DFT results

orthorhombic K3OCl (No. 62) by r2SCAN+rVV10 => magnitude of the Cl quadrupole coupling constant 0.652 MHz, highest Cl NQR frequency 0.327 MHz
tetragonal CaIr2SiAs (No. 129) by DFT-r2SCAN => arsenic electric field gradient (V_zz) -7.71 ×10²¹ V/m², asymmetry parameter of the electric field gradient at As 0.00, magnitude of the As quadrupole coupling constant 58.0 MHz, highest As NQR frequency 29.0 MHz
monoclinic La6RhSe5 (No. 12) by r2SCAN+rVV10 => Fermi-level DOS projected onto La 5d orbitals (per eV per La atom) 0.99, Fermi-level DOS projected onto La 4f orbitals (per eV per La atom) 0.10, Fermi-level DOS projected onto Rh 4d orbitals (per eV per Rh atom) 0.14, Fermi-level DOS projected onto Se 4p orbitals (per eV per Se atom) 0.062
K3Ti2Cl9 (Cmc21) by r2SCAN+U+rVV10 shifted to the HSE06 gap => index of refraction for a-polarized light (589 nm) 1.82, refractive index for 589 nm light polarised parallel to the b-axis 1.80, refractive index along the c axis at 589 nm 1.84